Simulation summary

formula  case  method  d_min(Ru_molecule–H_inhibitor) [Å]  vertical position of the precursor's Ru atom relative to the topmost non-hydrogen atom of the unperturbed layer, positive above [Å]  net charge of the adsorbed molecule by Bader charge analysis [e]
clean Cu(111) surface  (1-ethyl-1,4-cyclohexadiene)(ethylbenzene)ruthenium adsorbed on a full inhibitor layer of 3-hexyne (bound by hexyne → C6H9* + ½ H2; 2.7 per nm²), 1.48 nm² cell  r2SCAN+rVV10  2.92  2.5  0.02